Simulation summary

| Compound | Symmetry | System | Method | Average volume per atom [Å³ per atom] |
|---|---|---|---|---|
| Cd7HgS7Se | R3m | +2% uniaxial strain along [0001] | r2SCAN | 26.1 |